Al3Zr (space group I4/mmm, #139), defect pair of a C interstitial and a missing Al atom (C_i–V_Al), 4c-site Al vacancy, ZrAl3-type (D0_23) lattice; r2SCAN (remark: not checked against measurements); formation energy above that of the most favorable C site, at the Al-rich extreme where the formation energy of a native defect falls to zero: 1.77 eV; formation energy above that of the most favorable C site, at the Zr-rich extreme where the formation energy of a native defect falls to zero: 0.73 eV; defect formation energy relative to the lowest-energy C site, with chemical potentials halfway between their extremes: 1.20 eV
ZrSi2 (space group Cmcm, #63), defect pair of a C interstitial and a missing Zr atom (C_i–V_Zr); PBEsol (remark: not checked against measurements); formation energy above that of the most favorable C site, at the Zr-rich extreme where the formation energy of a native defect falls to zero: 4.27 eV; formation energy above that of the most favorable C site, at the Si-rich extreme where the formation energy of a native defect falls to zero: 0.00 eV; defect formation energy relative to the lowest-energy C site, with chemical potentials halfway between their extremes: 1.53 eV